r2SCAN+rVV10 gives Ti5Si3 (0001) (P63/mcm) on top of Ag3PS4 (010) (Pmn21) (remark: this method failed a lab check: work of separation) a work of interfacial separation of 2.70 J/m2.